Simulation summary

Task: estimate the r²SCAN+rVV10 result for a freestanding (001)-oriented Hf0.5Zr0.5O2 thin film 6 cation layers thick, cut from the ferroelectric orthorhombic Pca2_1 phase (polar axis c, Hf and Zr in alternate planes, at +3% biaxial strain, with 1 × (OH⁻ added on the positive face and H⁺ added on the negative face) per 28 Å² cell) (remark: not checked against measurements; includes the effect of the field from its faces' net charge).
Answer: excess energy per surface area (mean of both faces, relative to the equally strained crystal and free H2O at 0 K) 1.415 J/m² and energy relative to the bulk monoclinic (P21/c) phase without strain and free H2O at 0 K 533.2 meV per cation

Task: estimate the r²SCAN on r²SCAN+rVV10 geometries result for a freestanding (001)-oriented ZrO2 thin film 6 cation layers thick, cut from the ferroelectric orthorhombic Pca2_1 phase (bulk polarization along c, both surfaces with 1 H2O adsorbed apiece per 27 Å² cell, surface polarity assigned as cleaved) (remark: not checked against measurements; the film left that phase as it relaxed, and what it became depends on the search).
Answer: excess energy per surface area (mean of both faces, relative to the crystal and free H2O at 0 K) 0.472 J/m² and energy relative to the bulk monoclinic (P21/c) phase and free H2O at 0 K 181.2 meV per cation

Task: estimate the PBEsol on r²SCAN+rVV10 geometries result for a freestanding (101)-oriented HfO2 thin film 8 cation layers thick, cut from the ferroelectric orthorhombic Pca2_1 phase (c is the polar axis, O adatoms bound as peroxide, 3 per 36 Å² on each surface) (remark: not checked against measurements; includes the effect of the field from its faces' net charge; it may have no barrier to the lower form; only metastable).
Answer: excess energy per surface area (mean of both faces, relative to the crystal and free O2 at 0 K) 2.239 J/m², energy relative to the bulk monoclinic (P21/c) phase and free O2 at 0 K 695.7 meV per cation and energy change from the bare film (per O added as a peroxide, taking up O2, negative if favorable) 0.204 eV